Simulation summary

HSE06 gives the Ti(Hf)–Zr(Hf) complex in orthorhombic HfO2 (space group Pca2_1) (remark: the host may rearrange around Ti_Hf(+2)) a binding energy (positive if they attract) (Fermi level at the host's own trapped hole's level) of 0.00 eV.